Computed values

Task: estimate the DFT (PBEsol) result for BaAl2HfO6 (P4/mmm).
Answer: conduction-band effective mass 0.53 m0

Task: estimate the r2SCAN meta-GGA result for Hf₂Zr₂S₇Se (P3m1).
Answer: conduction-band effective mass 0.68 m0

Q: What does r2SCAN+D3(BJ) give for C₆H₂F₄O₂ (P2₁/c) (external pressure of 0.5 GPa)?
A: The conduction-band effective mass is 0.61 m0.

Q: What does r2SCAN meta-GGA give for BeTe (F-43m) (-0.8% biaxial strain in the (111) plane)?
A: The conduction-band effective mass is 0.35 m0.